[r²SCAN+rVV10] amorphous Sb30Se70: volumetric mass density = 4.871 g/cm3, mean coordination = 2.375, average bond length = 2.571 Å
[r²SCAN] Cu2ZnSnSe2S2 (Fmm2): rms displacement of S along the a axis at 298 K = 0.095 Å, root-mean-square displacement of sulfur atoms along b at 298 K = 0.101 Å, r.m.s. amplitude of thermal vibration of S along the c-axis at T = 298 K = 0.096 Å
[r²SCAN with HSE06 band edges] SnSrTeO₆ (P312), Sn-on-Sr antisite defect, under the most favorable growth conditions for the defect (remark: further charges may be stable): ΔEf(q = +1) with the Fermi energy at the VBM = 0.19 eV
[r²SCAN] MnMg₁₄CaO₁₆ (Pmmm): total magnon bandwidth W_mag = 16 meV, spin-wave velocity along the slowest direction = 0.29 km s⁻¹
[r²SCAN + SOC] Cd₅OS₄ (I4̄m2) (remark: The undoped crystal's own electrons and holes change the coefficient by 10 μV/K or more up to 10¹⁸ per cm³ at 900 K, and the second set's often at heavier doping and lower temperature too. Those values hang on the gap, and on giving electrons and holes the same relaxation time. r2SCAN usually makes a gap too narrow. HSE06 gives these bands a gap of 1.73 eV): relaxation-time-normalized electrical conductivity of the undoped crystal parallel to the a axis at 600 K = 0.00011 ×10¹⁸ per Ω m s, relaxation-time-normalized electrical conductivity of the undoped crystal parallel to the c axis at 600 K = 0.00011 ×10¹⁸ per Ω m s
[r²SCAN] ZnIrSc₄ (F4̄3m): principal component of the electric field gradient at the iridium site = 23.9 ×10²¹ V/m², ηQ(Ir) = 0.00, magnitude of CQ(Ir) = 472 MHz, highest ν_NQR(Ir) = 236 MHz
[r²SCAN + SOC] Rh₃Co₂ (C2/m): Co orbital moment for magnetization along [0.42 0 1] = 0.094 μ_B
[r²SCAN + SOC] Pd₂Rh₂Ni (P3̄m1): orbital magnetic moment of rhodium with spins along c = 0.068 μ_B, rhodium orbital moment m_orb for S ∥ a = 0.070 μ_B, palladium orbital moment m_orb for S ∥ a = 0.035 μ_B
[DD-RSH-CAM] roterbärite (PdCuBiSe₃), missing Se atom, at (0.23, 0.13, 0.91), Wyckoff 4a (remark: further charges may be stable): (2+/0) CTL above the VBM = 0.27 eV, (2+/0) CTL below the CBM = 0.77 eV
[r²SCAN + SOC] FeLaGe (P4/nmm): magnetic anisotropy constant K = 0.14 MJ/m³, magneto-crystalline anisotropy energy E_MCA = 0.056 meV per magnetic atom
[r²SCAN with HSE06 band edges] TiSn7O16 (Immm), Sb on Sn's site, site 4j at 0.5 0 0.38 (remark: further charges may be stable): (+/0) CTL below the CBM = 0.43 eV
[r²SCAN] anhydrite (calcium sulfate) (Cmcm), absolute temperature 600 K: percent of heat-carrying phonon scattering due to four-phonon processes = 25, wave-like tunneling share of κL in percent = 13
[r²SCAN with HSE06 band edges] ZnCd₃O₄ (Pmn2₁), interstitial H atom, under the most favorable growth conditions for the defect: defect formation enthalpy with the Fermi energy at midgap = -0.44 eV
[r²SCAN + SOC] Rh₉Cr₂V (P4/mmm): magnetic anisotropy constant K = -0.22 MJ/m³, magneto-crystalline anisotropy energy E_MCA = -0.074 meV per magnetic atom
[r²SCAN] Au₃MgBa₂As₄ (P4̄m2): ηQ(Mg) = 0.00
[r²SCAN] NbLi₂O₃ (P1̄): Fermi-level DOS projected onto Nb 4d orbitals (per eV per Nb atom) = 0.11, Fermi-level DOS projected onto O 2p orbitals (per eV per O atom) = 0.012
[HSE] ZnBeGe₂As₄ (I4̄), O on the As site: (0/-) CTL above the VBM = 0.43 eV, (0/-) CTL below the CBM = 0.87 eV
[r²SCAN+rVV10] cubic AlAs(100) with a cubic GaAs(100) overlayer, fit 2: work of separation per unit interface area = 2.59 J/m^2
[r²SCAN] Pt₅Co (Cmmm): Co 3d electron count per atom (filled states) = 7.5, occupied Co 3d band center relative to the Fermi level = -2.83 eV, Pt 5d electron count per atom (filled states) = 9.0, occupied Pt 5d band center relative to the Fermi level = -3.53 eV
[r²SCAN + SOC] CuPt₄Ni₄ (I4/mmm): orbital magnetic moment of nickel with spins along c = 0.026 μ_B, orbital magnetic moment of platinum with spins along c = 0.082 μ_B, nickel orbital moment m_orb for S ∥ a = 0.028 μ_B, copper orbital moment m_orb for S ∥ a = -0.006 μ_B
[r²SCAN+rVV10 with HSE06 band edges] CdI₂/BiI₃ heterobilayer (remark: this method failed a lab check: barrier for holes): valence band offset ΔEv (positive if lower in the top layer) = -0.124 eV
[r²SCAN+rVV10] GaInBa₂S₅ (Cmc2₁): rms displacement of Ba along the a axis at 298 K = 0.088 Å, root-mean-square displacement of barium atoms along b at 298 K = 0.117 Å, r.m.s. amplitude of thermal vibration of Ba along the c-axis at T = 298 K = 0.113 Å, rms displacement of In along the a axis at 298 K = 0.092 Å, root-mean-square displacement of indium atoms along b at 298 K = 0.133 Å, r.m.s. amplitude of thermal vibration of In along the c-axis at T = 298 K = 0.107 Å
[r²SCAN] Au₂Cu₉Ni (P1̄): principal component of the electric field gradient at the gold site = 7.36 ×10²¹ V/m², ηQ(Au) = 0.18, magnitude of CQ(Au) = 97.4 MHz, highest ν_NQR(Au) = 49.0 MHz
[r²SCAN] La4FeZn3 (P4/mmm): energy above hull (E_hull) = 103 meV atom⁻¹, total DOS at the Fermi energy = 0.91 per eV per atom, Sommerfeld constant without mass enhancement = 17.12 mJ/(mol K²)
[r²SCAN+U shifted to the HSE06 gap] ZnMnO₅P (C2/c): threshold energy for direct absorption of 10 per micrometer = 4.26 eV
[r²SCAN] lanthanum oxycarbonate (C2/c), absolute temperature 300 K: 50% thermal conductivity accumulation frequency at 100 nm grain size = 55 cm-1, 90% thermal conductivity accumulation frequency at 100 nm grain size = 143 cm-1
[HSE] wurtzite boron phosphide (P6₃mc), P-on-B antisite defect: (2+/+) CTL above the VBM = 0.81 eV, (2+/+) CTL below the CBM = 0.90 eV, (+/0) CTL above the VBM = 1.36 eV, (+/0) CTL below the CBM = 0.35 eV
[r²SCAN] IrY₃Ba (P2₁/m): magnitude of CQ(Ir) = 472 MHz, highest ν_NQR(Ir) = 243 MHz
[r²SCAN with HSE06 band edges] FeSi₄P₄ (P1), Ge on the P site, at (0.63, 0.4, 0.12), Wyckoff 1a: unpaired electron count at charge +1 = 2
[r²SCAN + SOC] Y2Fe3Ir (P63/mmc): orbital magnetic moment of yttrium with spins along c = -0.029 μ_B, orbital magnetic moment of iron with spins along c = 0.051 μ_B, orbital magnetic moment of iridium with spins along c = 0.086 μ_B, yttrium orbital moment m_orb for S ∥ a = -0.009 μ_B, iron orbital moment m_orb for S ∥ a = 0.084 μ_B, iridium orbital moment m_orb for S ∥ a = 0.047 μ_B
[r²SCANh] B2 AuEr: ΔEf = -0.95 eV/atom
[r²SCAN + SOC] FeAl5 (Pmma): magnetic anisotropy constant K = 0.061 MJ/m³, magneto-crystalline anisotropy energy E_MCA = 0.034 meV per magnetic atom